DFT results

ordered Mg0.5Hg0.5S [R-3m]; SG4; harmonic mean of the directional hole effective masses: 0.960 m_e; c11: 54.01 GPa; c12: 26.80 GPa; c13: 33.11 GPa; c33: 198.3 GPa
MgGa2Te2Se2 [C2]; rev-vdW-DF2; harmonic mean of the directional hole effective masses: 0.269 m_e
strontium cadmium tin phosphide (SrCdSn2P4) [I-4]; r2SCAN; harmonic mean of the directional hole effective masses: 0.257 m_e
ordered Na0.5Li1.5Te [P-4m2]; r2SCAN; harmonic mean of the directional hole effective masses: 0.590 m_e